Calculations on Ti2Si5C5Sn2 (R3m) with MACE-MPA-0 (machine-learned potential) yield a formation enthalpy of 0.32 eV atom⁻¹.
With r²SCAN, we obtain for Nb4Mn4Ni4Tl3Ga (P-43m) (remark: not the ground state; doubtful) a formation enthalpy of 0.13 eV atom⁻¹.
Calculations on LaGaH4F2 (I4/mmm) with GGA-PBEsol yield a formation enthalpy of -1.12 eV atom⁻¹.
With LDA, we obtain for Al7PAs6 (R3m) (remark: doubtful: it includes the strain energy of another functional's geometry) a formation enthalpy of -0.48 eV atom⁻¹.
With GGA-PBEsol, we obtain for Au2In4Sb (I4mm) a formation enthalpy of -0.04 eV atom⁻¹.
Calculations on Ca2Ag (I4/mcm) with BLYP (remark: doubtful: it includes the strain energy of another functional's geometry) yield a formation enthalpy of -0.35 eV atom⁻¹.
Calculations on Li3LuBi2 (P-3m1) with r²SCAN yield a formation enthalpy of -0.76 eV atom⁻¹.
Calculations on Rb2Au6SnPb (R3m) with r²SCAN yield a formation enthalpy of -0.22 eV atom⁻¹.
With RPA@r2SCAN, we obtain for Ta4InSnC2 (P-6m2) a formation enthalpy of -0.46 eV atom⁻¹.
With mBEEF, we obtain for Mg8SSe7 (P3m1) (remark: doubtful: it includes the strain energy of another functional's geometry) a formation enthalpy of -1.45 eV atom⁻¹.
With PET-OMAD-S (machine-learned potential), we obtain for SrCuSn (P63/mmc) a formation enthalpy of -0.39 eV atom⁻¹.
Calculations on NaSrSb (P6_3/mmc) with SCAN+rVV10 yield a formation enthalpy of -0.87 eV atom⁻¹.